Simulation summary

Calculations on orthorhombic CsPH2 [Amm2, orthorhombic] with HSE06, on the structure from r²SCAN+rVV10, of the electrons alone, at long wavelengths yield a refractive index in HSE06 of 1.897 and a birefringence in HSE06 of 0.086.